Compound	Symmetry	Functional	Result
SrCaIr<sub>4</sub>	F-43m, no. 216	r2SCAN meta-GGA	interband imaginary permittivity ε″ at 0.5 eV 50; interband imaginary permittivity ε″ at 0.75 eV 46; interband imaginary permittivity ε″ at 1 eV 35; interband imaginary permittivity ε″ at 1.25 eV 48; interband imaginary permittivity ε″ at 1.5 eV 66; interband imaginary permittivity ε″ at 2 eV 35
PtGe<sub>2</sub>	P2<sub>1</sub>/c, no. 14	r2SCAN meta-GGA	interband imaginary permittivity ε″ at 3 eV 18; interband imaginary permittivity ε″ at 5 eV 8.9
YSb2	Pnma	r²SCAN+rVV10	interband imaginary permittivity ε″ at 0.5 eV 37; interband imaginary permittivity ε″ at 0.75 eV 23; interband imaginary permittivity ε″ at 1 eV 19; interband imaginary permittivity ε″ at 1.25 eV 17; interband imaginary permittivity ε″ at 1.5 eV 20; interband imaginary permittivity ε″ at 2 eV 21
CaLaRhCu	Amm2, no. 38	r2SCAN meta-GGA	interband imaginary permittivity ε″ at 0.5 eV 47; interband imaginary permittivity ε″ at 0.75 eV 37; interband imaginary permittivity ε″ at 1 eV 23; interband imaginary permittivity ε″ at 1.25 eV 21; interband imaginary permittivity ε″ at 1.5 eV 17; interband imaginary permittivity ε″ at 2 eV 18
NaLaCo<sub>4</sub>P<sub>4</sub>	P4/mmm, no. 123	r2SCAN meta-GGA	interband imaginary permittivity ε″ at 3 eV 7.8; interband imaginary permittivity ε″ at 5 eV 8.1
Y<sub>3</sub>Pt<sub>2</sub>Au	P4/mmm, no. 123	r2SCAN meta-GGA	interband imaginary permittivity ε″ at 0.5 eV 55; interband imaginary permittivity ε″ at 0.75 eV 22; interband imaginary permittivity ε″ at 1 eV 11; interband imaginary permittivity ε″ at 1.25 eV 7.7; interband imaginary permittivity ε″ at 1.5 eV 7.3; interband imaginary permittivity ε″ at 2 eV 6.9
Sr2Zn3Ge	Pmm2	r2SCAN meta-GGA	interband imaginary permittivity ε″ at 0.5 eV 28; interband imaginary permittivity ε″ at 0.75 eV 20; interband imaginary permittivity ε″ at 1 eV 17; interband imaginary permittivity ε″ at 1.25 eV 28; interband imaginary permittivity ε″ at 1.5 eV 18; interband imaginary permittivity ε″ at 2 eV 9.1
ScTaRu2	Fm-3m	r2SCAN meta-GGA	interband imaginary permittivity ε″ at 0.5 eV 86; interband imaginary permittivity ε″ at 0.75 eV 40; interband imaginary permittivity ε″ at 1 eV 25; interband imaginary permittivity ε″ at 1.25 eV 25; interband imaginary permittivity ε″ at 1.5 eV 27; interband imaginary permittivity ε″ at 2 eV 22
TaNbWMn	F-43m, no. 216	r2SCAN meta-GGA	interband imaginary permittivity ε″ at 3 eV 22; interband imaginary permittivity ε″ at 5 eV 15
Hf<sub>2</sub>CrAl<sub>3</sub>	P6<sub>3</sub>/mmc, no. 194	r2SCAN meta-GGA	interband imaginary permittivity ε″ at 3 eV 17; interband imaginary permittivity ε″ at 5 eV 7.7
TiW<sub>3</sub>P<sub>4</sub>	Pm, no. 6	r2SCAN meta-GGA	interband imaginary permittivity ε″ at 0.5 eV 50; interband imaginary permittivity ε″ at 0.75 eV 35; interband imaginary permittivity ε″ at 1 eV 32; interband imaginary permittivity ε″ at 1.25 eV 28; interband imaginary permittivity ε″ at 1.5 eV 27; interband imaginary permittivity ε″ at 2 eV 23
Sc<sub>6</sub>Au<sub>5</sub>Zn	Cmmm, no. 65	r2SCAN meta-GGA	interband imaginary permittivity ε″ at 3 eV 8.6; interband imaginary permittivity ε″ at 5 eV 7.7
BaLaAl<sub>2</sub>Ge	Cmcm, no. 63	r2SCAN meta-GGA	interband imaginary permittivity ε″ at 0.5 eV 31; interband imaginary permittivity ε″ at 0.75 eV 22; interband imaginary permittivity ε″ at 1 eV 16; interband imaginary permittivity ε″ at 1.25 eV 17; interband imaginary permittivity ε″ at 1.5 eV 16; interband imaginary permittivity ε″ at 2 eV 16
Sr3ZnIn	Cmcm	r2SCAN meta-GGA	interband imaginary permittivity ε″ at 3 eV 4.1; interband imaginary permittivity ε″ at 5 eV 3.6
CaAu<sub>6</sub>Zn<sub>4</sub>	P-6m2, no. 187	r2SCAN meta-GGA	interband imaginary permittivity ε″ at 0.5 eV 95; interband imaginary permittivity ε″ at 0.75 eV 70; interband imaginary permittivity ε″ at 1 eV 58; interband imaginary permittivity ε″ at 1.25 eV 37; interband imaginary permittivity ε″ at 1.5 eV 24; interband imaginary permittivity ε″ at 2 eV 12
FeCoPt<sub>2</sub>	I4/mmm, no. 139	r2SCAN meta-GGA	interband imaginary permittivity ε″ at 3 eV 16; interband imaginary permittivity ε″ at 5 eV 6.9